| Formula | Symmetry | Theory | Remark | Result |
|---|---|---|---|---|
| AmCu$_2$F$_8$Na | I422 | HSE06 | - | computed E$_g$ (direct) 3.27 eV |
| ClNpO$_4$P | C2/m | r2SCAN+U | - | Np spin moment magnitude (with SOC) 2.47 μ_B |
| CaLa$_2$ScTe$_4$ | P2/m | r2SCAN+rVV10 | - | Fermi-level density of states 0.59 per eV per atom |
| BaGd$_2$O$_4$ | Pnma | r2SCAN | - | conduction-band effective mass 0.74 m_0 |
| B$_4$O$_{12}$Sc$_3$Tl | R32 | HSE06 | - | computed E$_g$ (direct) 2.82 eV; bandgap calculated with spin–orbit coupling (SOC) 2.83 eV; computed minimum vertical band gap in the presence of SOC 2.83 eV |
| Ca$_2$F$_8$MoNa | Cmmm | r2SCAN+U | - | electron effective mass along the a axis 0.64 m_0; m$_e$* along c 0.69 m_0; m$_e$* along b 0.70 m_0 |
| ScTiSn | P4/nmm | r2SCAN | metallic, and in good metals electrons carry most of the heat | Pugh's ratio B/G 2.10; longitudinal acoustic velocity 5.14 km/s; shear wave velocity 2.77 km/s; v$_m$ 3.10 km/s; Θ$_D$ 331 K; κ$_{ph}$,min 0.77 W/(m·K) |
| PdPt3Zn4 | I4/mmm | r2SCAN | - | spectral width of the indefinite-permittivity range 0.00 eV; avg. Im ε$_{inter}$ for λ from 800 to 2500 nm 15 |